Simulation summary

According to r2SCAN+rVV10 on rev-vdW-DF2 geometries, an ordered monolayer of the thiol C6H5F9S (R-SH → RS* + H*, R = 1H,1H,2H,2H-perfluorohexyl, H* on a surface anion) on bare monoclinic HfO2(-111) (3.44 molecules per nm², 3 per cell) (remark: not checked against measurements; protons moved, so the layer isn't quite the equation's product) has an average reaction energy per adsorbate (uncoated surface and gas as reference, negative = favourable) of -2.01 eV.

At the rev-vdW-DF2 level, an ordered monolayer of the carboxylic acid C19H38O2 (R-COOH → RCOO* + H*, R = octadecyl, H* on a surface anion) on bare (0001) surface of α-Al2O3 (molecules packed at 5.11 per nm², 1 to a cell) (remark: not checked against measurements) shows an average reaction energy per adsorbate (uncoated surface and gas as reference, negative = favourable) of -3.51 eV and a reaction energy per unit area relative to the uncoated surface and gas-phase molecules (negative = favorable) of -17.9 eV/nm².

At the optB88-vdW on rev-vdW-DF2 geometries level, an ordered monolayer of the thiol C8H18S (R-SH → RS* + H*, R = octyl, H* on a surface anion) on clean TiO2 anatase (101) (molecules packed at 2.58 per nm², 1 to a cell) (remark: not checked against measurements; protons moved, so the layer isn't quite the equation's product) shows an average reaction energy per adsorbate (uncoated surface and gas as reference, negative = favourable) of -1.72 eV.

According to rev-vdW-DF2, an ordered monolayer of the sulfonic acid C4H10O3S (R-SO3H → RSO3* + ½ H2, R = butyl) on bare Ru(0001) surface (molecules packed at 4.54 per nm², 2 to a cell) (remark: not checked against measurements) has an average reaction energy per adsorbate (uncoated surface and gas as reference, negative = favourable) of -2.07 eV, a reaction energy per unit area relative to the uncoated surface and gas-phase molecules (negative = favorable) of -9.4 eV/nm² and a work function Φ of the uncoated substrate of 5.34 eV.

At the rev-vdW-DF2 level, an ordered monolayer of the phosphonic acid C4H11O3P (R-PO(OH)2 → RPO3H* + H*, R = butyl, H* on a surface anion) on bare (-111) surface of the monoclinic polymorph of ZrO2 (molecules packed at 4.51 per nm², 2 to a cell) (remark: not checked against measurements; a proton has passed between the heads, so the equation gives their average form) shows an average reaction energy per adsorbate (uncoated surface and gas as reference, negative = favourable) of -2.85 eV and a reaction energy per unit area relative to the uncoated surface and gas-phase molecules (negative = favorable) of -12.8 eV/nm².

At the rev-vdW-DF2 level, an ordered monolayer of the phosphonic acid C11H25O4P (R-PO(OH)2 → RPO3H* + H*, R = 11-hydroxyundecyl, H* on a surface anion) on bare (001) surface of the monoclinic polymorph of WO3 (molecules packed at 1.84 per nm², 1 to a cell) (remark: not checked against measurements; protons moved, so the layer isn't quite the equation's product) shows an average reaction energy per adsorbate (uncoated surface and gas as reference, negative = favourable) of -2.80 eV and a reaction energy per unit area relative to the uncoated surface and gas-phase molecules (negative = favorable) of -5.2 eV/nm².

According to optB88-vdW on rev-vdW-DF2 geometries, an ordered monolayer of the thiol C11H24OS (R-SH → RS* + ½ H2, R = 11-hydroxyundecyl) on bare Mo(110) surface (molecules packed at 4.77 per nm², 1 to a cell) (remark: not checked against measurements) has an average reaction energy per adsorbate (uncoated surface and gas as reference, negative = favourable) of -3.70 eV.

At the rev-vdW-DF2 level, an ordered monolayer of the aminosilane C15H35NOSi (O-H* + R-SiMe2(NMe2) → O-SiMe2R* + HNMe2, R = 11-hydroxyundecyl) on α-quartz SiO2(0001) with 9.7 geminal silanols per nm² (3.25 molecules per nm², 2 per cell) (remark: not checked against measurements) shows an average reaction energy per adsorbate (uncoated surface and gas as reference, negative = favourable) of -1.04 eV and a reaction energy per unit area relative to the uncoated surface and gas-phase molecules (negative = favorable) of -3.4 eV/nm².

According to optB88-vdW on rev-vdW-DF2 geometries, an ordered monolayer of the sulfonic acid C6H6O3S (R-SO3H → RSO3* + ½ H2, R = phenyl) on bare Cu(111) (5.21 molecules per nm², 2 per cell) (remark: not checked against measurements) has an average reaction energy per adsorbate (uncoated surface and gas as reference, negative = favourable) of -0.99 eV.

According to optB88-vdW on rev-vdW-DF2 geometries, an ordered monolayer of the carboxylic acid C5H10O2 (R-COOH → RCOO* + ½ H2, R = butyl) on bare Ta(110) surface (molecules packed at 5.21 per nm², 2 to a cell) (remark: not checked against measurements; a carboxylate has bent over, and binds through its carbon too) has an average reaction energy per adsorbate (uncoated surface and gas as reference, negative = favourable) of -3.23 eV.

According to rev-vdW-DF2, an ordered monolayer of the thiol C6HF5S (R-SH → RS* + ½ H2, R = pentafluorophenyl) on bare Au(111) (2.75 molecules per nm², 1 per cell) (remark: not checked against measurements; without the metal adatoms that real thiolates bind; without the herringbone reconstruction) has an average reaction energy per adsorbate (uncoated surface and gas as reference, negative = favourable) of -0.78 eV and a reaction energy per unit area relative to the uncoated surface and gas-phase molecules (negative = favorable) of -2.1 eV/nm².

At the BEEF-vdW on rev-vdW-DF2 geometries level, an ordered monolayer of the sulfonic acid C6H6O3S (R-SO3H → RSO3* + ½ H2, R = phenyl) on bare W(110) surface (molecules packed at 4.04 per nm², 2 to a cell) (remark: not checked against measurements) shows an average reaction energy per adsorbate (uncoated surface and gas as reference, negative = favourable) of -2.37 eV and a work function Φ of the uncoated substrate of 5.07 eV.